formula  symmetry  system  theory  remark  result
a-InGaZnO4 (cooling rate 3 K/ps)  -  O atom (neighbours Ga at 1.83 Å (which has 4 O), Ga at 1.84 Å (4 O), In at 2.33 Å (4 O); 3.62 Å from the defect) at an O vacancy (charge 0; the missing O was bonded to 1 In, 1 Ga and 1 Zn; nearest metals Zn at 1.5 Å, In at 1.6 Å, Ga at 2.6 Å, Ga at 3.3 Å and In at 3.7 Å), broadened by 1 eV, energy scale aligned to the experimental peak of ZnO  r2SCAN with a full core hole  such values missed their lab check; a learned potential made the glass  photon energy at which the O K-edge absorption cross section first reaches 0.25 Mb 532.21 eV; E_centroid (O K-edge XAS, 528–548 eV) 538.75 eV; energy of the 1st of 3 peaks in the oxygen K-edge X-ray absorption spectrum 534.8 eV; O K-edge photoabsorption peak location (no. 2 of 3) 537.8 eV; O K-edge photoabsorption peak location (no. 3 of 3) 543.3 eV
beta-Ga2O3  C2/m  Ca on Ga's site next to Li on Ga's site, charge -2, spin 1/2, on the Ga site with 4 O at a mean 1.84 Å and the Ga site with 6 O at a mean 2.00 Å, about C1 symmetry, nucleus: Ga with 6 O at 1.93 to 2.03 Å, 1.93 Å from the atom with the most spin  PBEsol on HSE06 geometries  the isotropic part lacks core polarization  Fermi contact term for ⁶⁹Ga -85.1 MHz; anisotropic part (A∥ − a_iso)/2 of the ⁶⁹Ga hyperfine interaction -0.73 MHz
scandium nitride ScN  Fm-3m  under [110] uniaxial tensile stress  RPBE  past the first instability in r2SCAN  true stress at 7.5% tensile strain 21.4 GPa; true stress at 10% tensile strain 26.3 GPa; true stress at 12.5% tensile strain 30.4 GPa; true stress at 15% tensile strain 33.4 GPa; true stress at 17.5% tensile strain 35.9 GPa; true stress at 20% tensile strain 37.6 GPa
Mo  Im-3m  Ru-H pair (Ru on Mo's site and interstitial H), 108-site supercell, pair separation 3.61 Å, 1 common host neighbor, H coordinated by 4 Mo  RPBE on rescaled r2SCAN geometries  not checked against measurements  binding energy (positive for attraction) 0.002 eV
F-covered SiO2(0001) (α-quartz, 9.7 F/nm²)  -  etch step (*O)SiF3 + H2O(g) → *OH + SiF3(OH)(g) (H2O breaking the last Si-O back bond; once the site has reacted with 1 HF), periodic slab with a lateral area of 1.44 nm²  r2SCAN+rVV10  -  product O-H bond length (new bond) 0.97 Å
a parallel bilayer of GaSe-type InS on ZrSe2 in AbC AbbA stacking  -  sites lettered from the bottom, anions in capitals, strained to a common lattice  HSE06 on r2SCAN+rVV10 geometries  not checked against measurements  theoretical band-gap energy 1.30 eV
CH2OH adsorbed on Rh(211) precovered with 1.7 (MeCp) per nm²  -  1.78 nm² cell  rev-vdW-DF2  this method missed its lab check on clean surfaces; the layer has a lower arrangement that the search missed  formation energy (gas-phase references: CH4, H2O, H2) 0.64 eV
monoclinic (P21/c) ZrO2 where Y and Gd occupy 3.12% and 3.12% of the cation sites and compensating vacancies occupy 1.56% of the O sites  -  fully relaxed, single Zr30YGdO63 SQS  r²SCAN  not checked against measurements  smallest of the three pseudocubic lattice parameters 5.190 Å; intermediate pseudo-cubic cell parameter 5.231 Å; maximum pseudocubic lattice parameter 5.356 Å
rutile (TiO2)  -  vacant titanium site, net spin moment: 0 μB for charge -2, 1 μB for charge -3, metastable defect configuration for charge -3  HSE  one charge is never the lowest (negative U); an unsure charge correction; depends on the cell's size; from an extrapolated curve; such values missed their lab check  structural relaxation energy of the q = -3 state from the atomic positions of the q = -2 state 0.81 eV; Huang–Rhys S of the final charge state -3 after a vertical transition at the geometry of charge state -2 14
HfZrO4  Pc  Al on Hf's site next to Ti on Hf's site, polar orthorhombic phase, Hf and Zr in alternate (001) planes, charge -2, spin 1/2, about C1 symmetry, nucleus: Ti with 6 O at 1.98 to 2.19 Å, part of the defect and with the most spin  DD-PBE0 on HSE06 geometries  transition-metal guests' couplings missed their lab check; the orbital term is left out, and may be large  dipolar hyperfine constant T for ⁴⁷Ti (A∥ = a_iso + 2T) 16.1 MHz
diamond-cubic Ge  Fd-3m  S on Ge's site next to interstitial F, in its lowest form at each charge  HSE  it may have changed its form; a charge isn't stable at this strain  thermodynamic transition level +1/-1 above the valence band edge for +2% biaxial strain on (001), in the most stable defect orientation 0.488 eV
third intermediate in the aqueous cleavage of the Si-O bond of Si(OH)2-O in the ring Si(OH)2O(SiH2O)3 (a cluster model of SiO2) by HF with HCl  -  3 further explicit waters, etchant at 1 mol/L, its parts already together, associative path; at this point: adduct  B3LYP-D4/C-PCM  -  Si–O distance to the leaving group 1.953 Å; internuclear separation R(Si–F) of the new bond 1.677 Å; entering group–reaction centre–leaving group bond angle 176 deg
hydroxylated wurtzite ZnO(10-10), with 3.0 terminal OH, 3.0 bridging OH and 3.0 H2O per nm²  -  band of the Zn-O stretch of OH2 bonded to Zn (mixed with the antisymmetric Zn-O stretch of OH bonded to three Zn; 4 modes per cell), 1.3 nm² cell  r2SCAN+rVV10  -  mean bond length ⟨r⟩ of the stretching bonds 2.022 Å; bond-projected interatomic force constant in Cartesian coordinates 4.5 eV/Å²; contrib. of named motion to band 79 %
cubic In2O3  -  complex formed by a zirconium dopant on an indium site and fluorine at an interstitial site, charge +1, spin 1/2, on the In site with 6 O at a mean 2.19 Å, about C1 symmetry, nucleus: In with 6 O at 2.11 to 2.24 Å, 4.62 Å from the atom with the most spin  HSE  a lower, rearranged state exists; the isotropic part lacks core polarization  ¹¹⁵In isotropic hyperfine constant -27.0 MHz; b(¹¹⁵In) (A∥ = a + 2b) 1.29 MHz
the reaction SiH3N(CH3)2* → N(CH3)2* + SiH3* on Co/Si-terminated CoSi(100) precovered with 3.2 Me-amd per nm²  -  1.56 nm² cell, Me-amd: N,N'-dimethylacetamidinate  RPBE//rev-vdW-DF2  it may split as it lands; the layer has a lower arrangement that the search missed; only an estimate, as no saddle converged; the reactant is unbound in this method, so this means little  forward activation barrier from the adsorbed reactant 1.36 eV
interstitial O near the interface of amorphous HfO2 on amorphous Al2O3  -  4.9 Å into the amorphous Al2O3 from interface 1, bonded to 2 Al + 1 O at charge 0, bonded to 3 Al at charge -2  r²SCAN  one site in one model; shallow levels aren't counted; the defect moves or rebonds away from this site; its depth differs with its charge  stable defect charge at EF − EV = 0, with EV that of a-HfO2 0.00 e; equilibrium defect charge in the n-type limit, EF = EC of amorphous HfO2 -2 e
hexagonal La2O3  P-3m1  Fe on La's site, charge +1, spin 3, about Cs symmetry, nucleus: O with 1 Fe at 1.90 Å and 3 La at 2.49 to 2.67 Å, 1.9 Å from the atom with the most spin, mean of 2 alike  r2SCAN on HSE06 geometries  the sign means little, as η is near 1  electric quadrupole interaction constant eQV_zz/h of O-17 -1.51 MHz
wurtzite AlN with Zn on 8.33% of the cation sites and Zr on 8.33% of the cation sites  -  (0001) film at 0% biaxial strain, one quasi-random Al40Zn4Zr4N48 cell, lowest unconstrained path found for polarization reversal in 48 formula units  DFT-LDA  not checked against measurements  switching barrier Eb 88.8 meV per formula unit
N(CH3)2 adsorbed on Si-terminated NbSi2(10-12) precovered with 13.7 Si per nm²  -  1.53 nm² cell  r2SCAN+rVV10//rev-vdW-DF2  the same calculation in rev-vdW-DF2 missed its lab check on clean surfaces; the surface itself rearranges; the layer rearranges into a higher form than its reference, and a lower one may exist; the layer has a lower arrangement that the search missed  formation energy (gas-phase references: CH4, NH3, H2) 0.93 eV; shift in adsorption energy vs. the clean surface (positive if weaker) 0.24 eV
amorphous HfO2 with a surface OH density of 6.7 nm⁻²  -  reaction O-H* + Si2Cl6 → O-Si(SiCl3)Cl2* + HCl (first ligand exchange; SiCl3 = trichlorosilyl), periodic cell with a 1.19 nm² cross section  r2SCAN+rVV10  one patch of a glass that a learned potential made; other bonds change too; the saddle covers only part of the step  TS bond length of the new H-Cl bond 2.07 Å; TS bond length of the new Si-O bond 1.69 Å; TS bond length of the scissile O-H bond 0.99 Å; TS bond length of the scissile Si-Cl bond 2.68 Å
zinc-blende Si0.5Ge0.5  F-43m  zinc dopant on a silicon site, an ordered alloy, charge 0, spin 1, about C3v symmetry, nucleus: Zn with 4 Ge at 2.37 to 2.46 Å, part of the defect, 2.46 Å from the atom with the most spin  HSE  probably depends on the cell's size; rough, as it's sensitive to the k-mesh; the isotropic part lacks core polarization  isotropic hyperfine coupling constant of ⁶⁷Zn -11.7 MHz; ⁶⁷Zn anisotropic hyperfine constant b (A∥ = a + 2b) -3.50 MHz
gas-phase reaction Hf(N(CH3)2)3Cp + HOSiH2OSiH2OH → Hf(OSiH2OSiH2OH)(N(CH3)2)2Cp + HN(CH3)2  -  path: direct proton transfer from the second OH; second reactant: a molecular model of a pair of neighbouring silanols; surface modeled: silica  ωB97M-V//ωB97X-D3(BJ)  not checked against measurements  activation enthalpy ΔH‡ at 298 K for the singlet pathway from isolated reactants -54.3 kJ mol⁻¹
4H-SiC(000-1) with one F on each top C atom  -  etch step F(g) → F (on its neighbour Si), with the surface's C-Si parted (the first reaction of F• near the C-Si back bond of (*Si)3CF), lateral cell area of 0.98 nm²  RPBE//r2SCAN+rVV10  r2SCAN+rVV10 missed its lab check on barriers; another bond may react more easily; on the hexagonally stacked one of this polytype's two terraces; semilocal DFT tends to lower or remove radicals' barriers  Ea from the adsorbed state 0.21 eV; TS energy relative to separated reactants 0.11 eV; activation energy of the reverse reaction 1.97 eV
amorphous gallium zinc oxide with an atomic Ga:Zn ratio of 1:5  -  O atom (bonded to 1 Ga and 3 Zn; to 1 Ga and 2 Zn without the defect; 3.70 Å from the defect) at an O vacancy holding one H (charge +1; as H on metal; the missing O was bonded to 1 Ga and 3 Zn; nearest metals Ga at 1.7 Å, Zn at 2.0 Å, Zn at 2.3 Å, Zn at 2.4 Å and Zn at 3.4 Å)  LAK on r2SCAN geometries  such values missed their lab check; a learned potential made the glass  C_Q(¹⁷O) -1.32 MHz
near-interface V_O for SiO2 on polar 4H-SiC faces, model 3  -  depth 2.7 Å in a-SiO2 from interface 1, on Si-face 4H-SiC (0001), site with 2 Si bonds  HSE  one site in one model; a metastable level; this method missed its lab check; includes rebonding  ΔQ = (Σ mi ΔR_i²)^½ between charge states +2 and +1 5.6 amu^½ Å
aluminum and tantalum co-doped Hf0.5Zr0.5O2, antipolar orthorhombic phase (Pbca), at 6.25% and 6.25% of cation sites, respectively  -  +2% biaxial strain relative to the polar phase's (001) plane, lowest-energy orientation for this phase, one Hf14Zr14Al2Ta2O64 SQS cell  r2SCAN+rVV10  not checked against measurements  total energy minus that of the monoclinic film 78.2 meV per formula unit
the product complex of the gas-phase ligand exchange PtH(CH3)(cod) + AlH3 → PtH2(cod) + AlH2(CH3)  -  singlet; cod: 1,5-cyclooctadiene  ωB97M-V//ωB97X-D3(BJ)  not checked against measurements  ΔH_298 with respect to the isolated reactants -163.7 kJ mol⁻¹
Ir(111) with 0.25 ML of O in fcc hollows, (2×2)  -  band of the C-H stretch of CH bonded to two C and Ir (the higher in wavenumber of 2 such; 4 modes per cell) at the reacting site after the step RuCp2 → Ru(C5H5)* + C5H5*, lateral cell size 1.0 nm²  GGA-PBEsol  not checked against measurements; the product may have lower forms  infrared band strength per cell for out-of-plane polarisation 1.3 km/mol
gas-phase protonolysis Rh(acac)(cod) + H2O2 → Rh(OOH)(cod) + Hacac  -  Hacac: acetylacetone (enol), acac: acetylacetonate, cod: 1,5-cyclooctadiene  collision-limit rate theory on r2SCAN-D4//ωB97X-D3(BJ)  the same calculation in ωB97M-V missed its lab check on rates; no saddle was found, and the real rate may be far lower; a second search found a slower path, over a saddle  decadic logarithm of an upper limit on the reaction rate constant in cm³ per molecule per second at 100 °C in the high-pressure limit -19.9; decadic logarithm of an upper limit on the reaction rate constant in cm³ per molecule per second at 200 °C in the high-pressure limit -17.4; decadic logarithm of an upper limit on the reaction rate constant in cm³ per molecule per second at 300 °C in the high-pressure limit -15.7; decadic logarithm of an upper limit on the reaction rate constant in cm³ per molecule per second at 400 °C in the high-pressure limit -14.4
α-AlF3(01-12) at its sixfold-coordinated site  -  reaction Al* + 3 F* + 3 HI(g) → Al vacancy + AlI3(g) + 3 HF(g) at a top Al atom (originally bonded to 6 F), lateral cell area of 1.92 nm²  rev-vdW-DF2//r2SCAN+rVV10  r2SCAN+rVV10 missed its lab check on which materials etch  overall energy of reaction per atom etched 5.82 eV
gaseous GaMe(nBu)  -  name: butyl(methyl)gallium  G0W0@ωB97X-D3(BJ)//ωB97X-D3(BJ)  not checked against measurements  vertical ionization energy from occupied level 13 (counted from the HOMO, degenerate levels as one) 21.7 eV; vertical ionization energy from occupied level 14 (counted from the HOMO, degenerate levels as one) 23.0 eV; vertical ionization energy from occupied level 15 (counted from the HOMO, degenerate levels as one) 25.3 eV; vertical ionization energy from occupied level 16 (counted from the HOMO, degenerate levels as one) 25.3 eV
amorphous indium zinc oxide with an atomic In:Zn ratio of 1:1  -  O atom (bonded to 2 In and 2 Zn; 3.34 Å from the defect) at an O vacancy holding one H (charge +1; as H on metal; the missing O was bonded to 1 In and 2 Zn; nearest metals Zn at 1.8 Å, In at 2.1 Å, Zn at 2.4 Å, Zn at 3.4 Å and Zn at 3.5 Å)  r²SCAN  not checked against measurements; a learned potential made the glass; the structure isn't a minimum in HSE06; without the cell's charged background, about 0.2 eV higher per unit of positive charge; with the core hole its sign may differ  initial-state ΔBE(O 1s) vs. the O mean in the defect-free film 0.33 eV; initial-state contribution to the O 1s binding energy shift, referenced to the same atom with no defect present 0.16 eV